First-principles data

| Compound | System | Method | Remark | Phonon thermal conductivity at 300 K with mean free paths limited to 20 nm by boundary scattering [W/(m K)] | Phonon thermal conductivity at 300 K with mean free paths limited to 100 nm by boundary scattering [W/(m K)] | Phonon thermal conductivity at 300 K with mean free paths limited to 1000 nm by boundary scattering [W/(m K)] |
|---|---|---|---|---|---|---|
| 4H-SiC | zirconium substitutional on carbon, 4H, C(k) site, q = +2, off-center Zr, no phonon-carrier scattering, n$_{def}$ = 1×10²⁰ cm⁻³, orientational average | HSE06 (partly with r2SCAN force constants) + T-matrix and Boltzmann transport | the same calculation in r2SCAN missed its lab check on dopants that give free carriers; the defect's scattering is probably a little low; from a small supercell, whose images affect the defect strongly | 20.3 | 36.0 | 53.8 |